First-principles data

gaseous OsF3, name: osmium trifluoride | r2SCAN-D4//ωB97X-D3(BJ) (remark: not checked against measurements; includes a large, rough spin-orbit shift; not a one-electron transition, so may not be a spectrum's first strong band) | VDE of the anion: 2.90 eV